Calculated properties

crystal & symmetry & system & functional & remark & ΔE_f [eV] \\
\hline
PbSi5C6 & P3m1 & neutral Si-on-C antisite (site 2 of 6), 36-atom cell, from the pure elements & PBE & doubtful: it includes the strain energy of another functional's geometry & 3.06 \\
Ga₃AlN₄ & P4̄3m, no. 215 & neutral interstitial H, 32-atom cell, from the pure elements & WC & doubtful: it includes the strain energy of another functional's geometry & 3.00 \\
SnGe₂SiO₈ & Cmm2, no. 35 & neutral missing O atom (next to 1 Ge, 1 O, 1 Si and 1 Sn), 24-atom cell, from the pure elements & PBE & - & 3.53 \\
Fe₆Co₅Ni & Pmmm, no. 47 & neutral missing Co atom (site 2 of 3), 24-atom cell, from the pure elements & PET-OMat-S (machine-learned potential) & - & 1.47 \\